Simulation summary

Formula; System; Method; Result
SiHCl3 adsorbate on the (0001) surface of α-quartz SiO2 with a geminal silanol coverage of 9.7 per nm²; molecular adsorption, coverage 0.70 nm⁻²; r2SCAN+rVV10; "adsorption-induced deformation energy of the surface 0.01 eV; adsorbate distortion energy 0.00 eV; interaction energy of the deformed adsorbate and surface -0.38 eV; nonlocal dispersion contribution to the adsorption energy -0.26 eV; zero-point energy change upon adsorption (ΔZPE) 0.01 eV; maximum adsorbate vibrational wavenumber (harmonic approximation) 2302 cm^-1"
Si(OEt)4 adsorbed on bare monoclinic HfO2(-111); molecular adsorption, coverage 0.76 nm⁻²; r2SCAN+rVV10; "adsorption-induced deformation energy of the surface 0.61 eV; adsorbate distortion energy 2.75 eV; interaction energy of the deformed adsorbate and surface -6.72 eV; nonlocal dispersion contribution to the adsorption energy -0.95 eV"